First-principles data

PtY₄S₂ (100) surface in Cmcm, No. 63, top layer PtY4S2, then PtY4S2 | DFT (r2SCAN) | outer atoms move out from slab middle (S): 0.05 Å | outer atoms move out from slab middle (Pt): -0.18 Å